Br2 Cl1 V1 in Cmcm
functional: r²SCAN+U+rVV10
mean field temperature: 145 K
Curie Weiss temperature: -60 K
magnon bandwidth: 48 meV
fastest magnon speed: 20 km/s
slowest magnon speed: 0.36 km/s

strontium palladium iridium oxide Sr3PdIrO6 in C2/c
functional: DFT-r2SCAN
mean field temperature: 15 K
Curie Weiss temperature: -11 K
magnon bandwidth: 9.3 meV
fastest magnon speed: 5.8 km/s

cesium sodium molybdenum bromide Cs2NaMoBr6 in Fm-3m
functional: r²SCAN+U+rVV10
mean field temperature: 5.0 K
Curie Weiss temperature: -15 K
magnon bandwidth: 1.7 meV
fastest magnon speed: 1.4 km/s

barium lanthanum nickel oxide BaLa2NiO5 in Immm
functional: DFT-r2SCAN
mean field temperature: 254 K
Curie Weiss temperature: -238 K
magnon bandwidth: 71 meV
fastest magnon speed: 42 km/s